single adatom of W on Al(111) with one quarter of its top-layer sites taken by Ru | r²SCAN+rVV10 (remark: functionals disagree on its spin; the added element's arrangement is assumed) | shortest distance to an Al atom at the transition state of the lowest-barrier hop: 2.53 Å | transition-state height above the clean surface's topmost atom, for the lowest-barrier hop: 1.90 Å | magnitude of the adatom's Hirshfeld magnetic moment (spin only) at the easiest hop's transition state: 3.51 μ_B